Simulation summary

rubidium chloride (RbCl3) in P-1, (1 0 0) face, 22.0 Å slab / hybrid DFT (HSE06) / electron affinity: 3.84 eV
TlI3 (thallium(I) triiodide) in Pnma, (0 0 1) face, 9.6 Å slab / HSE12 / electron affinity: 3.95 eV
gold copper fluoride (AuCuF6) in P2_1/c, (0 1 0) face, 5.5 Å slab / DFT (PBEsol) / electron affinity: 8.43 eV
potassium palladium nickel hydride (K2PdNiH6) in P-3m1, (11-20) face, 5.6 Å slab / DFT (r2SCAN) / electron affinity: 1.68 eV